With LDA, we obtain for orthorhombic MnAs (space group Pnma) (-0.5% (001) biaxial strain) a N(E) within ~0.2 eV of EF of 0.565 states/eV per atom, a spin polarisation near the Fermi level of -21.88 % and a largest local magnetic moment (spin contribution) of 1.911 μB. As measured, unstrained MnAs (NiAs type, P63/mmc) has an ordered moment of 3.5 μB (powder, for Mn, 130 K, magnetic form factor extrapolated to zero scattering vector, neutron diffraction).
With PBEsol, we obtain for CsCl-type RuSc (uniaxial [110] strain of -3%) a N(E) within ~0.2 eV of EF of 0.886 states/eV per atom, a mean Fermi velocity ⟨vF⟩ of 5.254 10⁵ m/s, a strain energy of 6.972 meV atom⁻¹ and a uniaxial stress (+ tensile, − compressive) of -4.624 GPa.
With PBEsol, we obtain for monoclinic Bi2Sn6AuNi (space group C2) a N(E) within ~0.2 eV of EF of 0.468 states/eV per atom.
With PBE, we obtain for AlAgTe2 (space group P-421m) a N(E) within ~0.2 eV of EF of 0.111 states/eV per atom.
With PBE, we obtain for cubic In3Li (space group Pm-3m) (remark: doubtful) a N(E) within ~0.2 eV of EF of 0.487 states/eV per atom and a mean Fermi velocity ⟨vF⟩ of 10.09 10⁵ m/s.
With r2SCAN, we obtain for ZrTi3Si3Ge (space group Pm) a N(E) within ~0.2 eV of EF of 0.339 states/eV per atom.
Calculations on tetragonal ZnSnSe2 (space group P4mm) (using the SnZnS2 cell parameters) with rev-vdW-DF2 yield a N(E) within ~0.2 eV of EF of 0.269 states/eV per atom and a mean Fermi velocity ⟨vF⟩ of 4.988 10⁵ m/s.
Calculations on rhombohedral Li2Br3 (space group R-3c) (using the Li2I3 cell parameters) with r2SCAN yield a N(E) within ~0.2 eV of EF of 1.375 states/eV per atom.
With PBE, we obtain for TaSiC2 (space group R3m) a N(E) within ~0.2 eV of EF of 0.380 states/eV per atom and a mean Fermi velocity ⟨vF⟩ of 3.755 10⁵ m/s.
With revPBE, we obtain for cubic Zn (space group Fm-3m) a N(E) within ~0.2 eV of EF of 0.342 states/eV per atom.
With LDA, we obtain for tetragonal NbTaC2 (space group P4/mmm) a N(E) within ~0.2 eV of EF of 0.343 states/eV per atom.
With PBE+D3(BJ), we obtain for monoclinic PtVTe4 (space group P2/m) (applied [100]–[010] shear of +2.25%) a N(E) within ~0.2 eV of EF of 0.586 states/eV per atom, a spin polarisation near the Fermi level of 45.48 %, a largest local magnetic moment (spin contribution) of 1.612 μB, a strain energy of 1.149 meV atom⁻¹ and a shear stress τ of 0.681 GPa.
With PBE, we obtain for cubic Ag7Li (space group Fm-3m) (using the LiPd7 cell parameters) a N(E) within ~0.2 eV of EF of 0.282 states/eV per atom.
Calculations on AlCu (space group R-3m) (+1% uniaxial strain along [0001]) with TPSS yield a N(E) within ~0.2 eV of EF of 0.325 states/eV per atom and a mean Fermi velocity ⟨vF⟩ of 9.386 10⁵ m/s.
Calculations on cubic CdMg3 (space group Pm-3m) (using the Mg3Tm cell parameters) with r²SCAN+rVV10 yield a N(E) within ~0.2 eV of EF of 0.448 states/eV per atom, a mean Fermi velocity ⟨vF⟩ of 11.00 10⁵ m/s, a G_VRH of 9.70 GPa, a polycrystalline Young's modulus (Hill) of 24.87 GPa, an elastic stiffness c11 of 29.08 GPa and an elastic stiffness c12 of 14.01 GPa.
Calculations on trigonal PbSiGe2 (space group P3m1) (+2% (0001) biaxial strain) with PBEsol yield a N(E) within ~0.2 eV of EF of 0.198 states/eV per atom and a mean in-plane stress (negative in compression) of 2.161 GPa.